When trigonal LaCoPoO$_{6}$ (space group P312) is calculated with DFT-r2SCAN, the lowest optical phonon at the zone centre (negative if imaginary) is 115.0 cm⁻¹, the mean electronic relative permittivity is 5.820 and the long-wavelength refractive index (mean over directions) is 2.413. We ran WC on inverse Heusler Ti$_{2}$CoGe and found that its density of states within about 0.2 eV of the Fermi level is 0.411 states/eV per atom, its mean Fermi velocity is 1.450 10⁵ m/s, its spin polarisation near the Fermi level is 16.77 % and its largest spin moment on one atom is 1.111 μB.